Relaxed structures from a DFT study of these cases:
- C on O's site with added H near the interface of amorphous HfO2 on amorphous In3GaZn2O8
- C on O's site near the interface of amorphous HfO2 on amorphous In3GaZn2O8

They can include metastable forms and reference structures, such as a clean host or a free molecule. Learned potentials proposed many of the starting structures, and made any amorphous part.

A periodic cell (Ga10Hf40In30O160Zn20), relaxed in r2SCAN:
260
Lattice="11 0 0 0 11 0 0 0 26.6804" pbc="T T T"
In 1.686 9.23 0.234
O 4.273 5.731 0.361
O 5.033 0.013 0.482
Ga 0.779 4.079 0.737
O 3.432 8.258 0.729
In 9.587 1.821 0.949
O 10.439 5.381 0.95
Zn 5.022 1.871 1.095
O 0.364 7.764 1.098
O 6.941 5.339 1.471
Zn 6.867 7.457 1.492
O 7.386 9.657 1.454
O 8.819 7.344 1.578
In 9.568 9.392 1.82
O 0.656 10.214 1.837
In 1.86 0.95 1.927
O 0.518 2.575 1.873
O 1.862 5.027 2.008
In 4.829 9.535 1.951
Zn 7.19 0.435 2.237
In 3.587 6.508 2.155
O 3.541 2.138 2.433
O 6.421 2.317 2.444
In 8.791 5.28 2.397
Ga 0.622 6.428 2.391
O 9.194 0.411 2.498
Zn 5.845 4.14 2.477
O 9.082 3.227 2.822
O 5.296 7.631 2.755
O 3.108 10.447 2.873
Zn 2.987 3.786 3.257
O 1.989 7.321 3.283
O 4.537 5.021 3.506
O 5.763 10.765 3.498
In 1.516 9.255 3.616
O 10.396 5.918 3.696
Zn 4.179 0.823 3.909
In 10.953 3.316 3.936
O 10.303 9.107 3.912
Zn 7.627 2.429 3.971
O 0.671 1.269 4.239
O 7.362 8.236 4.428
O 7.723 5.636 4.469
In 9.929 0.124 4.559
In 5.749 6.728 4.704
In 9.225 7.422 4.702
O 1.808 3.807 4.776
O 7.998 0.776 4.979
In 6.653 9.942 5.247
O 3.64 6.899 5.425
O 2.04 10.053 5.457
O 3.74 1.512 5.636
O 6.9 3.178 5.704
O 9.827 3.583 5.692
Ga 8.209 4.487 5.844
In 2.534 5.28 6.035
In 1.631 1.213 6.137
O 4.741 9.712 6.186
Zn 5.009 3.041 6.422
O 2.032 8.997 6.485
O 10.662 0.065 6.586
O 9.865 7.926 6.599
O 5.775 7.287 6.798
Ga 3.96 8.099 6.811
In 7.624 1.378 7.012
Ga 4.285 0.226 7.116
Zn 0.192 9.21 7.089
O 7.584 10.246 7.108
O 3.899 4.313 7.277
O 0.992 5.542 7.367
O 5.602 1.493 7.497
O 8.669 5.329 7.454
In 10.599 4.014 7.676
O 2.616 0.42 7.895
O 0.867 2.33 7.915
Ga 9.173 7.04 7.999
Zn 6.41 6.095 8.107
O 8.996 2.384 8.169
In 10.44 0.794 8.54
O 6.391 4.158 8.631
O 3.117 7.916 8.563
In 6.734 9.516 8.835
Zn 1.53 6.543 8.918
O 7.676 7.581 8.931
O 0.291 9.746 9.04
O 4.773 10.338 8.983
Zn 2.201 1.982 9.336
In 4.397 4.403 9.335
O 10.519 6.932 9.292
In 2.638 9.868 9.405
Zn 5.5 1.198 9.497
O 7.314 0.538 9.566
In 8.043 3.651 9.687
O 10.103 4.26 9.806
O 4.095 2.413 9.893
O 5.399 6.311 9.853
O 2.735 5.498 10.151
Ga 10.796 8.592 10.422
O 10.229 1.002 10.57
O 2.284 0.456 10.703
In 3.777 7.28 10.669
Ga 9.881 5.931 10.828
O 1.442 7.753 10.839
O 6.498 9.107 10.98
O 1.609 2.922 11.137
In 7.01 7.101 11.072
O 8.094 5.352 11.222
In 8.279 0.673 11.34
O 9.263 7.781 11.298
O 3.552 9.16 11.507
O 8.38 2.756 11.639
In 10.572 2.965 11.581
Ga 5.151 10.015 11.822
Zn 0.754 0.36 11.853
In 3.564 1.89 11.93
In 2.05 4.771 12.055
O 10.963 9.616 12.127
O 5.485 0.83 12.151
O 3.993 3.977 12.222
O 10.902 5.207 12.198
O 5.263 6.795 12.522
Zn 8.109 4.263 12.929
In 1.463 8.279 12.894
O 8.025 10.607 13.049
O 10.779 1.484 13.157
Ga 4.968 5.107 13.234
In 9.219 8.793 13.164
O 2.297 6.401 13.487
O 2.611 0.935 13.554
O 5.213 9.806 13.736
O 6.425 4.132 13.754
O 1.242 3.845 13.944
O 10.729 7.505 13.948
O 7.731 7.606 13.958
Zn 5.861 7.929 14.043
Hf 6.388 0.389 14.309
O 9.305 4.559 14.401
Hf 0.119 5.581 14.407
Zn 3.37 10.362 14.421
Hf 1.204 2.004 14.691
Zn 9.818 0.682 14.759
O 2.317 8.726 14.762
O 4.372 5.285 15.018
O 5.224 1.913 15.061
O 8.1 0.373 15.423
Hf 3.143 6.896 15.437
O 0.501 10.869 15.371
Zn 8.343 6.708 15.528
O 10.467 2.37 15.713
Hf 5.864 3.89 15.736
O 4.906 7.939 15.711
O 1.546 5.768 15.991
O 2.479 2.387 16.223
O 5.844 10.752 16.195
O 7.526 2.768 16.332
O 7.005 5.433 16.347
O 10.044 5.947 16.256
O 3.11 10.742 16.34
Hf 9.287 3.859 16.418
Hf 1.374 9.703 16.705
Hf 4.346 1.238 16.858
O 7.656 7.938 17.011
Hf 5.814 8.911 17.231
O 4.727 3.384 17.318
O 2.509 7.806 17.342
Hf 7.799 0.913 17.356
O 10.807 8.281 17.388
O 0.101 4.082 17.63
Hf 0.633 6.408 17.723
O 9.489 10.675 17.663
Hf 1.977 3.309 17.915
O 8.618 4.623 18.202
O 5.946 1.266 18.323
O 9.213 2.053 18.293
Hf 7.089 6.002 18.329
Hf 9.037 8.799 18.332
O 5.315 7.372 18.444
O 4.493 9.88 18.542
O 7.227 10.014 18.526
O 1.287 10.651 18.488
O 3.357 1.899 18.674
O 2.174 5.14 18.768
O 0.883 2.108 19.13
Hf 10.475 0.542 19.256
O 5.977 4.817 19.332
Hf 5.235 3.004 19.448
Hf 3.588 8.131 19.383
Hf 10.018 3.66 19.46
O 10.656 5.852 19.524
O 8.338 7.178 19.475
O 1.461 7.691 19.749
O 10.001 9.472 19.999
Hf 2.497 0.662 20.087
Hf 5.89 10.691 20.05
O 6.816 2.442 20.508
O 4.507 1.031 20.723
O 9.814 1.92 20.73
O 8.678 4.501 20.73
Hf 1.503 5.757 20.674
O 3.603 6.575 20.677
O 2.711 9.685 20.729
O 5.087 9.035 20.934
O 0.637 0.162 21.014
O 0.459 3.977 21.05
O 4.277 3.691 21.142
Hf 9.264 6.344 21.16
Hf 0.692 9.058 21.203
O 7.34 10.67 21.375
O 2.284 1.922 21.702
O 0.072 6.967 21.897
Hf 7.46 3.485 22.01
Hf 0.306 2.128 22.096
O 7.992 7.61 22.086
Hf 4.369 5.488 22.24
O 6.379 5.197 22.397
O 2.23 5.622 22.557
Hf 3.894 9.115 22.604
Hf 4.126 2.147 22.654
Hf 8.188 9.524 22.661
O 1.95 8.54 22.819
O 10.201 9.395 22.79
O 4.16 0.023 23.105
O 8.819 5.368 23.08
O 6.157 2.354 23.249
O 8.861 2.612 23.287
O 4.806 7.352 23.285
O 4.006 4.045 23.634
O 0.585 0.667 23.719
O 0.402 3.249 23.812
Hf 7.203 6.589 23.812
Hf 1.313 6.859 23.847
O 8.588 10.92 24.242
O 7.248 8.646 24.257
O 3.182 1.835 24.548
Hf 9.68 4.206 24.549
Hf 7.489 1.702 24.684
Hf 10.476 10.249 24.69
O 6.105 0.181 24.899
O 10.894 5.899 24.928
O 3.723 9.186 24.856
O 5.713 5.777 25.031
O 2.772 6.302 25.053
O 0.55 8.5 25.217
Hf 4.094 0.114 25.25
Hf 1.141 1.898 25.266
O 7.999 3.511 25.496
O 8.357 6.245 25.49
Hf 3.837 4.306 25.612
Hf 4.449 7.371 25.634
Hf 7.249 9.884 26.063
O 10.798 0.581 26.181
O 10.555 3.132 26.19
O 9.255 9.144 26.204
O 2.134 3.504 26.292
Zn 6.74 4.694 26.345
O 5.265 3.137 26.352
Hf 9.969 7.113 26.362
O 2.343 0.304 26.473
O 7.894 0.954 26.636
O 6.02 8.282 26.551
